Calculated properties

compound & symmetry & system & functional & remark & mean Fermi velocity [10⁵ m/s] \\
\hline
TiW3 & Fm-3m & - & mBEEF & - & 6.045 \\
TiZnIn2 & P4/mmm & on the lattice of ScZnIn2 & HSE & doubtful & 6.578 \\